First-principles data

| Compound | Space group | Case | Functional | Remark | Electron effective mass m* [m_e] | lab value |
|---|---|---|---|---|---|---|
| fcc argon | Fm-3m, cubic | - | r2SCAN+D3(BJ) | - | 0.57 | electron mass 0.45 m_e (solid, from Wannier series of methyl iodide impurity, impurity absorption spectra) |
| LiBi4Nb3O14 | C2/c, monoclinic | applied [001]–[010] shear of +3% | r²SCAN | - | 1.40 | - |
| MgAg2GeS4 | I-42m | - | r²SCAN | - | 0.22 | - |
| paraelectric barium aluminate | - | +1.2% equibiaxial strain in (0001) | mBJ | - | 0.51 | - |
| BaPbAl4Se4Te4 | C222, orthorhombic | - | SCAN | - | 0.92 | - |
| Ti2SnPtS8 | P3m1, trigonal | - | SCAN | - | 0.94 | - |
| NaAgTlPO4 | I-4, tetragonal | - | LDA | - | 0.62 | - |
| Pb2NbIrO6 | Fm-3m, cubic | - | HLE17 | doubtful | 0.39 | - |
| CdSc2SnO6 | R3, rhombohedral | keeping the MgSc2SnO6 lattice | GGA-PBEsol | - | 0.42 | - |
| BaPdO3 | P63/mmc, hexagonal | - | GGA-PBEsol | - | 0.96 | - |
| La6SiC2I6 | C2/m, monoclinic | - | r2SCAN+D3(BJ) | doubtful | 0.69 | - |
| Te4As3PSe2 | Cm, monoclinic | - | HSE06+D3(BJ) | - | 0.11 | - |
| BaAs3 | P21/c, monoclinic | keeping the BaP3 lattice | GGA-PBEsol | - | 0.62 | - |
| InGaAl6Sb8 | Cm, monoclinic | - | optPBE-vdW | - | 0.09 | - |
| Sr4PBiO | I4mm, tetragonal | - | vdW-DF-cx | - | 0.22 | - |
| CdPtF6 | P-31c, trigonal | keeping the ZnPtF6 lattice | r²SCAN | - | 1.92 | - |
| CsRbLi2Br4 | Imm2, orthorhombic | applied [100]–[010] shear of +1.2% | r²SCAN | - | 0.39 | - |
| lanthanum iodide | - | two-dimensional structure | r²SCAN | - | 1.50 | - |
| tin(IV) fluoride | C2/c, monoclinic | - | rVV10 | - | 0.42 | - |
| PbS | Cmcm | at 2 GPa | rev-vdW-DF2 | doubtful | 0.15 | PbS (Fm-3m) at ambient pressure: electron mass 0.1 m_e |
| Cd3SSe2 | P3m1, trigonal | - | TPSS | - | 0.10 | - |
| C4H5IN2O | P-1 | -1.5% biaxial strain in the (010) plane | r2SCAN+D3(BJ)-ATM | - | 1.46 | - |
| Cs2InSb | P21/m, monoclinic | -0.5% uniaxial strain parallel to [010] | HSE | doubtful | 0.60 | - |
| Pb2Zn2SeTe3 | P-4m2, tetragonal | - | AK13 | - | 1.58 | - |
| Li2SiWO6 | R3, rhombohedral | - | MS2 | - | 1.38 | - |
| Pt2AgS4 | P2/m, monoclinic | - | r²SCAN | - | 0.29 | - |
| BaLi4As2 | R-3m, rhombohedral | - | SCAN+rVV10 | - | 0.43 | - |
| Sn2H6Cl5SeTa | Cmc21 | - | r2SCAN+D3(BJ) | doubtful | 3.87 | - |
| Zn2Cd2SSe2Te | Amm2, orthorhombic | - | vdW-DF-C09 | - | 0.07 | - |
| ytterbium(II) iodide | Pnma, orthorhombic | keeping the EuI2 lattice | HSE | - | 0.29 | - |
| MgGaF5 | C2/c, monoclinic | - | GGA-PBEsol | - | 0.55 | - |
| InGa6N7 | R3m, rhombohedral | -1.5% uniaxial strain parallel to [1-100] | r²SCAN | - | 0.15 | - |